DFT results

Q: What does r²SCAN give for a $\mathrm{C_{N}}$ center in InN in F$\bar{4}$3m (1 in 16)?
A: The lattice constant a is 5.013 Å, the mean distance from the doped site to its 4 nearest neighbours is 2.173 Å and the change in volume per atom is 0.498 %.

Task: estimate the HSE result for the (110) facet of TiSnS$_4$ in Imma (10.2 Å film).
Answer: ionization potential 6.87 eV

Q: What does MACE-MPA-0 (machine-learned potential) give for the (11-20) surface of hexagonal Ag2O in P-3m1 (7.7 Å film)?
A: The surface energy is 0.79 J/m2.

Task: estimate the r²SCAN result for a vanadium-for-tin substitution in HfSnO$_4$ in P$\bar{4}$m2 (1 in 4) (remark: doubtful).
Answer: substitution energy -1.86 eV